compound & symmetry & functional & density of states N(E) averaged over approximately E$_F$ ± 0.2 eV [states/eV per atom] & ⟨v$_F$⟩ [10⁵ m/s] \\
\hline
N2 Ti1 W1 & P3m1 & r²SCAN & 0.194 & 2.776 \\